DFT results

Crystal	Space group	System	Theory	Remark	Result
TiSn2Se6	P-31m	-	LDA	doubtful: it relaxed to a cell whose proportions differ from the given one's by over 8%	volume 23.3 Å³/atom
Pb2CdS2Se	No. 8	+3% biaxial strain in the (001) plane	r2SCAN	-	energy relative to the unstrained cell 8.902 meV/atom; mean in-plane stress, positive in tension 1.657 GPa
Rb2LuBiS4	P2/m	at 4 GPa	HSE06	-	calculated band gap 2.79 eV
Hf2TiS2Se4	P3m1	-3% biaxial strain in the (0001) plane	r²SCAN+rVV10	-	calculated band gap 0.00 eV
Mg2Si2PSbAs2	C2	+1.5% biaxial strain in the (001) plane	r2SCAN	-	calculated band gap 1.29 eV
YRhTe	F-43m	-	PET-OMAD-S (machine-learned potential)	without LO-TO splitting	top optical phonon 184 cm-1
Ba2YLuO5	No. 1	-	PBEsol	-	mean electron mass 0.49 m_e
GaB2N2P	No. 119	-	PET-OMat-S (machine-learned potential)	-	energy of formation -0.32 eV/atom
LaCo5Al2	No. 139	-	r2SCAN	-	density of states within about 0.2 eV of the Fermi level 0.779 states/eV per atom; spin polarisation near the Fermi level -47.52 %; largest spin moment on one atom 1.749 μB
La3Y3InGa2Ge3	No. 5	-	HISS	-	volume 26.2 Å³/atom
WMo8	No. 139	+2.4% biaxial strain in the (100) plane	EAM (force field)	-	lowest optical phonon at the zone centre (negative if imaginary) 116.1 cm⁻¹
Zr4Ta4Ag3Au	I4mm	-	HSE06	-	energy of formation -0.12 eV/atom
LuInW2O8	No. 164	-	PBEsol	-	mean electronic relative permittivity 3.462; long-wavelength refractive index (mean over directions) 1.861; birefringence (extraordinary less ordinary index) -0.082
KNaSb2O4	No. 5	-	PBEsol	-	mean electronic relative permittivity 3.945; long-wavelength refractive index (mean over directions) 1.986
YCdInO4	No. 160	-	HSE06	-	calculated band gap 2.45 eV
Mg3ZnO4	Pmmm	-	HSE06+BSE	-	refractive index at 589 nm with excitons 1.915